DFT results

HSE06 ΔSCF on r2SCAN geometries run on InGaZnO₄ (amorphous, quench rate = 270 K/ps), nearest metal to an H on metal at an O vacancy holding one H (charge +1) (remark: not checked against measurements; a learned potential made the glass; some sites include a lasting rearrangement of the glass) finished: scatter (1σ) of the core-level Ga 2p binding-energy shift (over 14 sites where that is Ga) = 0.42 eV, scatter (1σ) of the core-level Zn 2p binding-energy shift (over 8 sites where that is Zn) = 0.38 eV
HSE06 ΔSCF on r2SCAN geometries run on amorphous In-Ga-O with In:Ga = 3:1, nearest metal to an H on metal at an O vacancy holding one H (charge -1; with two electrons trapped on metals) (remark: not checked against measurements; a learned potential made the glass; most sites may ionize in a larger cell; some sites include a lasting rearrangement of the glass; most sites are probably less stable than at charge +1) finished: scatter (1σ) of the core-level Ga 2p binding-energy shift (over 5 sites where that is Ga) = 0.15 eV